crystal & symmetry & system & theory & remark & result \\
\hline
Hf₂Ti₂VN₅ & I4mm & C replacing N (C_N) (next to 4 Hf and 2 Ti), x_C = 20% & PBEsol & - & lattice constant a 3.085 Å; lattice constant c 21.56 Å; mean distance from the doped site to its 6 nearest neighbours 2.180 Å; change in volume per atom 1.487 % \\
Zn₂SSe & R3m & - & HSEsol & - & theoretical band gap 2.6 eV \\
CaRuO3 & Pnma & (100) surface, 5.5 Å film & PBEsol & - & work function 4.6 eV \\
NaBiSeTe & R3m & - & PW91 & doubtful: it includes the strain energy of another functional's geometry & formation energy -0.6 eV per atom \\
TiPtSe2Te2 & Cm & - & r²SCAN+D3(BJ) & - & density of states within about 0.2 eV of the Fermi level 0.186 states/eV per atom \\
zinc blende BP & - & neutral missing B atom (VB), calculated in a cell of 54 atoms & rSCAN & doubtful & net spin moment of the cell 0.163 μB; largest spin moment on one atom 0.016 μB \\
SnGeSe₂ & Pmc2₁ & 2D sheet, 3-layer stack & LDA & - & theoretical smallest direct gap 0.620 eV \\
orthorhombic RhGe(1 0 0) surface & - & 11.3 Å thick layer & PET-MAD-S 1.6 (machine-learned potential) & - & surface energy 2.0 J/m² \\